At the rev-vdW-DF2//PBE0-D3(BJ) level, the gas-phase reaction AlH(CH3)F → Al(CH3) + HF (remark: the same calculation in ωB97M-V missed its lab check on main-group barriers) shows a single-step activation enthalpy at 298 K of 291.4 kJ/mol.
At the r²SCAN-D4//PBE0-D3(BJ) level, the gas-phase reaction Al(OiPr)3 + H2O → Al(OH)(OiPr)2 + iPrOH (remark: not checked against measurements; the saddle lies below the separated products; the reactants first form a complex; the barrier from the reactants' complex may be much higher) shows a one-step activation enthalpy at 298 K relative to the separated reactants of -72.2 kJ/mol.
According to PBE0-D3(BJ), the gas-phase reaction Sn(tBu)4 → SnH(tBu)3 + Me2C=CH2 (remark: not checked against measurements) has a single-step enthalpy barrier at 298 K of 328.4 kJ/mol and a ΔS‡ (298 K, 1 bar), one step of 32 J/(mol K).
According to ωB97M-V//PBE0-D3(BJ), the gas-phase reaction Nb(NEt2)5 → NbH(NEt2)4 + EtN=CHMe (remark: not checked against measurements) has a single-step enthalpy barrier at 298 K of 138.9 kJ/mol, a Gibbs activation energy of the one-step reaction at 298 K and 1 bar of 140 kJ/mol, a Gibbs activation energy of the one-step reaction at 500 K and 1 bar of 140 kJ/mol and a Gibbs activation energy of the one-step reaction at 700 K and 1 bar of 141 kJ/mol.
According to CCSD(T)//PBE0-D3(BJ), the gas-phase reaction AsH2Me → AsH + CH4 (remark: not checked against measurements; the products need a change of spin) has a single-step enthalpy barrier at 298 K of 206.1 kJ/mol.
At the r²SCAN-D4//PBE0-D3(BJ) level, the gas-phase reaction Ta(NtBu)(NEtMe)3 + H2 → Ta(NtBu)H(NEtMe)2 + HNEtMe (remark: not checked against measurements) shows a one-step activation enthalpy at 298 K relative to the separated reactants of 93.6 kJ/mol.
According to r²SCAN-D4//PBE0-D3(BJ), the gas-phase reaction Al(N(CH3)2)Br2 → AlHBr2 + CH3NCH2 (remark: the same calculation in ωB97M-V missed its lab check on main-group barriers; the saddle lies below the separated products) has a single-step activation enthalpy at 298 K of 149.0 kJ/mol.
According to r²SCAN-D4//ωB97X-D3(BJ) (ωB97X-V for some structures), the oxidative addition Ru(C<sub>6</sub>H<sub>6</sub>)(g) + H<sub>2</sub>O(g) → RuH(C<sub>6</sub>H<sub>6</sub>)(OH)(g) (remark: the same calculation in ωB97M-V missed its lab check on activation energies) has an enthalpy of the singlet transition state relative to the separated reactants at 298 K of -5.0 kJ/mol.
According to PBE0-D3(BJ), the gas-phase reaction SnMe3(NHiPr) → SnMe3(NH2) + propene (remark: not checked against measurements) has a single-step enthalpy barrier at 298 K of 253.4 kJ/mol and a ΔS‡ (298 K, 1 bar), one step of -4 J/(mol K).
According to ωB97M(2)//PBE0-D3(BJ), the gas-phase reaction Rh(CH2CHCH2)3 → Rh(CH2CHCH2) + CH2CHCH2CH2CHCH2 (remark: the same calculation in ωB97M-V missed its lab check on main-group barriers; the saddle lies below the separated products) has a single-step activation enthalpy at 298 K of 120.3 kJ/mol.
According to PW6B95-D3(BJ)//ωB97X-D3(BJ), the homogeneous gas-phase protolytic reaction between In(CH<sub>3</sub>)<sub>3</sub> and HCl producing In(CH<sub>3</sub>)<sub>2</sub>Cl and CH<sub>4</sub> (remark: the same calculation in ωB97M-V missed its lab check on activation energies) has an enthalpy of the singlet transition state relative to the separated reactants at 298 K of 7.4 kJ/mol.
According to ωB97M-V//ωB97X-D3(BJ), the addition RuO<sub>4</sub>(g) + HCHO(g) → RuO<sub>2</sub>(HCOO)(OH)(g) (remark: not checked against measurements; spin-contaminated; part of the path wasn't followed, so the barrier may be higher) has an enthalpy of the singlet transition state relative to the separated reactants at 298 K of 50.3 kJ/mol.
At the ωB97M-V//PBE0-D3(BJ) level, the gas-phase reaction Al(CH3CH(CH2)CH3)2(MeCp) → Al(CH3CH(CH2)CH3)(MeCp)(CH3) + CH3CHCH2 (remark: this method missed its lab check on main-group barriers; a bond opens before this saddle, over an unknown barrier) shows a single-step activation enthalpy at 298 K of 179.7 kJ/mol.
According to ωB97M(2)//PBE0-D3(BJ), the gas-phase reaction PH2(OEt) → PH + EtOH (remark: not checked against measurements; the products need a change of spin) has a single-step enthalpy barrier at 298 K of 266.8 kJ/mol.
According to CCSD(T)//PBE0-D3(BJ), the gas-phase reaction Sc(OMe)3 + H2O → Sc(OH)(OMe)2 + MeOH (remark: not checked against measurements; the saddle lies below the separated products; the reactants first form a complex; the barrier from the reactants' complex may be much higher) has a one-step activation enthalpy at 298 K relative to the separated reactants of -73.5 kJ/mol.
At the ωB97M-V//PBE0-D3(BJ) level, the gas-phase reaction Rh(Me-amd)(cod) + NH3 → Rh(NH2)(cod) + HMe-amd (Me-amd: N,N'-dimethylacetamidinato, cod: 1,5-cyclooctadiene) (remark: not checked against measurements; the saddle lies below the separated products; the reactants first form a complex; the barrier from the reactants' complex may be much higher) shows a one-step activation enthalpy at 298 K relative to the separated reactants of -1.0 kJ/mol, a ΔG‡ (298 K, 1 bar), one step, relative to separated reactants of 50 kJ/mol, a ΔG‡ (500 K, 1 bar), one step, relative to separated reactants of 84 kJ/mol and a ΔG‡ (700 K, 1 bar), one step, relative to separated reactants of 118 kJ/mol.